Calculated properties

zinc-blende TeZn, Cu_i defect by r2SCAN+rVV10 -> copper Bader net charge at a total defect charge of +1 0.21 e
amorphous In-Zn oxide (In:Zn = 1:2), H atom (of a hydroxyl; nearest O at 1.030 and 1.49 Å; its O has Zn at 1.95 Å (which has 4 O), Zn at 1.99 Å (4 O), Zn at 2.04 Å (4 O)) at interstitial H (charge +1; as a hydroxyl; nearest metals Zn at 2.4 Å, Zn at 2.6 Å, Zn at 2.6 Å, Zn at 2.6 Å and Zn at 2.7 Å) by LAK on r2SCAN geometries (remark: such values missed their lab check, which had only other elements; a learned potential made the glass; the structure isn't a minimum in HSE06) -> ²H QCC (C_Q) 0.129 MHz, electric field gradient asymmetry parameter 0.03
hexagonal 2H-WS2 (P63/mmc) with S sites 2.08% occupied by As (7.7×10²⁰ dopants/cm³), bulk layered material, ordered neutral dopants, lattice constants fixed at pristine r2SCAN+rVV10 values, SOC neglected by r2SCAN on r2SCAN+rVV10 geometries (remark: not checked against measurements) -> E_V(doped) − E_V(undoped) with the host cores aligned 0.078 eV, retained spectral weight at the valence band maximum (VBM) 97 %, VBM weight on As 2.1 %, ΔE_CBM (doped minus undoped, host cores aligned) 0.021 eV, spectral weight retained by the conduction band edge 97 %, As contribution to the conduction band minimum 0.2 %
clean TiN(100) surface after addition of 1.4 O/nm², recoil ejection of O from the surface, topmost O, bonded to 1 surface Ti atom, initial velocity along the outward normal, 0.71 nm² supercell, T = 0 K by r2SCAN molecular dynamics (remark: not checked against measurements) -> estimated final outward KE of ejected O following a recoil of 8.496 eV 0.46 eV, estimated final outward KE of ejected O following a recoil of 10.98 eV 3.22 eV
Cl-transfer step from adsorbed AlHCl to the Ni(111) surface, AlHCl* → AlH* + Cl* by rev-vdW-DF2 (remark: this method missed its lab check) -> intrinsic activation energy of the surface step, from the adsorbed reactant 0.08 eV
amorphous SiO2 with 4.1 OH per nm², reaction O-H* + Ru(tmm)(CO)3 → O-Ru(CO)3(tmm·H)* (Ru(tmm)(CO)3 = tricarbonyl(trimethylenemethane)ruthenium) at a full inhibitor layer of CF3COOH (bound by CF3COOH + OH* → C2O2F3* + H2O; 3.4 per nm²), less one molecule per cell,, 1.45 nm² cell by HSE06-D3(BJ)//r2SCAN+rVV10 (remark: not checked against measurements; one patch of a glass that a learned potential made; the slab has a lower form) -> ΔE, separated reactants → adsorbed products -0.18 eV
the reaction chain-C6* → CCCCC* + C* on Si-terminated tetragonal WSi2(112), chain-C6: a chain of bare carbon atoms by optB88-vdW//rev-vdW-DF2 (remark: not checked against measurements; the surface itself rearranges) -> ΔE_rxn (species adsorbed separately) 0.62 eV
monoclinic HfO2 (space group No. 14), Os_Hf defect, total spin moment of 1 μB in the -3 charge state and 0 μB in the -4 charge state, with a metastable structure in the -3 charge state by HISS (remark: one charge is never the lowest (negative U); such barriers missed their lab check, and real ones can be far lower) -> classical electron capture barrier at charge -3 from the configuration coordinate diagram 0.05 eV, E_b (Marcus), electron capture, q = -3 0.05 eV
the gas-phase ion-pair formation e⁻ + ZnF → Zn⁺ + F⁻ + e⁻ by CCSD(T)//ωB97X-D3(BJ) (remark: not checked against measurements) -> 0 K thermochemical limit for the reaction 8.98 eV
low-density amorphous InGaZnO4 (5.24 g/cm³), O atom (neighbours Zn at 1.92 Å (which has 4 O), In at 2.16 Å (5 O), In at 2.38 Å (4 O), In at 2.41 Å (6 O); 2.63 Å from the defect) at an O vacancy holding one H (charge 0; as H on metal; the missing O was bonded to 2 In and 2 Zn; nearest metals In at 2.1 Å, Zn at 2.4 Å, In at 2.4 Å, Zn at 2.6 Å and Ga at 4.1 Å) by r²SCAN (remark: a learned potential made the glass; this form is never the stable one in HSE06) -> N_s↑ − N_s↓ in the atom's PAW sphere 0.006 electrons, p-orbital spin population in the atom's PAW sphere 0.059 electrons
gaseous Ru(CO)4(PMe3)⁺, doublet, cation of: tetracarbonyl(trimethylphosphine)ruthenium by ωB97X-D3(BJ) -> highest Hirshfeld spin population on one carbonyl ligand 0.10, Hirshfeld-integrated spin density ρ_s on the PMe3 group 0.06
bare Ru(0001), C atom (in C6H5S; bonded to H and 2 C, and to Ru of the surface; C-C 1.44 Å, C-surface Ru 2.18 Å; one of 2 alike) of reacted PhSH (split into C6H5S (on Ru) and H (on Ru)), coverage 0.99 per nm² by r2SCAN ΔSCF on r2SCAN+rVV10 geometries (remark: its lab check passed, but had no case like this; other products may be lower) -> C 1s BE (vs. E_F, one-point calibration to experiment) 284.20 eV